## tetragonal Zn2Mg2Sr (100) surface [I4/mmm], 13.3 Å thick film
HSEsol results
near-Fermi-level density of states (DOS, window half-width ≈ 0.2 eV): 0.543 states/eV per atom

## monoclinic OsNaOCl4 [C2/m], 2D sheet, number of layers: 1
r²SCAN+D3(BJ) results
remark: doubtful
spin polarisation near the Fermi level: -48.57 %
largest atomic spin magnetic moment: 0.329 μB

## tetragonal Al2GaCr [I4/mmm], Co incorporated on the Cr sublattice, sublattice concentration 1/8
DFT (PBEsol) results
ΔE_sub: 0.12 eV

## monoclinic Ni8PtCo4 (100) surface [C2/m], 3.9 Å thick film
PBEsol+DMFT results
max. long-lived d moment (PM state): 1.701 μB
maximum instantaneous local moment of a d shell: 1.906 μB
ratio of the quasiparticle effective mass to the band mass: 4.890

## hexagonal NiCo3 [P63/mmc]
vdW-DF-cx results
net spin moment: 1.35 μB/atom

## SnZrTe2S2, 2D sheet
DFT (r2SCAN) results
average nearest-neighbour interatomic distance: 2.693 angstrom
thickness between the outermost atoms: 3.795 angstrom
unit-cell edge length a: 3.793 angstrom
unit cell dimension b: 6.774 angstrom
average bond length from Te to its 3 closest atoms: 2.924 angstrom
average bond length from S to its 3 closest atoms: 2.606 angstrom

## monoclinic Sb2STe2 [P2/m]
HSE06+D3 results
V/N: 29.8 Å3/atom

## rhombohedral LuOF [R-3m]
DFT (PBEsol) results
electron effective mass m*: 0.40 m_0